First-principles data

Crystal  Symmetry  Case  Method  Remark  Result
Hf2VCN2  P3m1  Ta substituting for Hf (next to 6 N), 1 in 8  r2SCAN+SOC  doubtful: the cells may differ in a second way, such as a distortion that only some of them made, so their differences needn't come from the stated change  energy of substitution 1.7 eV
BiSbTe3  -  neutral Bi antisite on the Sb site in a sheet, calculated in a cell of 20 atoms  r²SCAN  -  E_vac − E_VBM 5.4 eV
trigonal Al4P3As  P3m1  (11-20) face, slab thickness = 7.8 Å  LDA  -  EA 4.1 eV
trigonal Ge3Se2Te  P3m1  P-for-Se substitution (site 2 of 2), sublattice concentration 1/8  HSE06  doubtful: it includes the strain energy of another functional's geometry  energy of substitution 1.1 eV
monoclinic NbVO5  P21/m  (010) face, slab thickness = 7.4 Å  HSE06  -  surface energy per unit area 0.6 J m⁻²
monoclinic Ti2VO5  C2/c  Sn-for-Ti substitution, sublattice concentration 1/8  r2SCAN+rVV10  doubtful: it includes the strain energy of another functional's geometry  energy of substitution 4.9 eV
SnGe6Si  P3m1  -  r²SCAN  -  unit-cell parameter a 4.064 Å; c-axis length 26.71 Å
rhombohedral ScCuOS  R-3m  (11-20) face, slab thickness = 5.4 Å  HSE06  -  surface energy per unit area 0.9 J m⁻²